## Zn₂Pd₉Mg in No. 123, Al replacing Zn (AlZn), 1 in 8
PET-MAD-S 1.6 (machine-learned potential) results
substitution energy: -1.05 eV